formula	symmetry	theory	DOS near E_F (about ±0.4 eV) [states/eV per atom]
ordered Mg2In2.5Ga0.5	P4/mmm	MGGAC	0.362
Pt1 S1 Te1	C2/m	HSE06+D3(BJ)	0.173